Calculated properties

1. trigonal ordered W0.75Mo0.25STe (space group P3m1, No. 156), (0001) plane strained biaxially by +2%: rev-vdW-DF2 average volume per atom 22.0 Å^3/atom
2. trigonal Ge2Sb2O5 (space group P-3m1, No. 164): r²SCAN+rVV10 average volume per atom 14.4 Å^3/atom
3. Ta2NbRu3 (space group P4/mmm): PET-OMAD-S (machine-learned potential) average volume per atom 15.6 Å^3/atom
4. monoclinic ordered Ta1.5Nb0.5S5 (space group Pm, No. 6): LDA average volume per atom 23.4 Å^3/atom